Simulation summary

According to HSE06, the La-Ag-Mg compound La2AgMg in No. 38 (lattice fixed to that of Sr2AgMg) (remark: without LO-TO splitting) has a top zone-centre optical mode of 157 cm^-1.
At the AM05 level, Ti2N2O in No. 36 (remark: doubtful) shows a hole effective mass mh* harmonically averaged over directions of 1.980 m_0.
According to r²SCAN, lanthanum iron fluoride (LaFeF6) in No. 225 (+0.8% (110) biaxial strain) (remark: without LO-TO splitting) has a top zone-centre optical mode of 600 cm^-1.
According to rVV10, Ti4SnGeAs2Te4 in No. 121 (pressure: 4.5 GPa) has an electronic density of states near the Fermi level (within about 0.4 eV) of 0.583 states/eV per atom.
At the PBEsol level, Mg2Hg2SSeTe2 in No. 35 (lattice fixed to that of Cd2Hg2SSeTe2) shows a calculated VBM–CBM gap of 0.3 eV.
According to WC, Li5Se in P-62m (on the lattice of Ag5Se) has an electronic density of states near the Fermi level (within about 0.2 eV) of 0.349 states/eV per atom.
At the MS1 level, LaHTeS in No. 6 shows a ΔEf of -1.2 eV/atom.
At the PET-OMat-S (machine-learned potential) level, the Cd-Ag compound Cd2Ag3 in No. 71 shows a lowest Γ-point phonon frequency excluding acoustic modes (imaginary reported as negative) of 46.41 cm^-1.
According to r2SCAN+SOC, the Na-Mg-La compound NaMgLa2 in No. 25 has a volume of 33 Å³ per atom.
According to r²SCAN, tungsten vanadium molybdenum carbide (W2VMoC4) in No. 160 has a ΔEf of 0.0 eV/atom.
According to MACE-MPA-0 (machine-learned potential), the Cu-Ga-Al compound CuGaAl in No. 216 has a longitudinal wave velocity of the polycrystalline aggregate of 4.965 km s⁻¹, a speed of sound (shear waves, polycrystal) of 2.572 km s⁻¹ and a Debye temperature derived from elastic moduli of 338.1 K.
According to HSE06, Ag2ZnSn in Cmmm (remark: doubtful: it relaxed to a cell whose proportions differ from the given one's by over 8%) has a lowest Γ-point phonon frequency excluding acoustic modes (imaginary reported as negative) of 30.63 cm^-1.